Simulation summary

Formula, Case, Functional, Remark, Work function shift upon adsorption [eV], Size of the Hirshfeld-partitioned spin moment on the adsorbed species [μB]
Si2H6 on the clean Ti-terminated TiN(111) surface, molecularly adsorbed at 1.08 per nm², r²SCAN+rVV10, "the slab's magnetism is unchecked; the slab's magnetism is probably much exaggerated; at best metastable, as a reacted form is lower in r2SCAN+rVV10", -0.25, 0.09